Computed values

* near-interface V_O, monoclinic HfO2(001) on amorphous SiO2, 3.5 Å into the monoclinic HfO2 layer from interface 2, 3-fold coordinated by Hf: r²SCAN (remark: one site in one model; the same calculation in HSE06 missed its lab check) trap level Et(0/-1) above EV of monoclinic HfO2 4.52 eV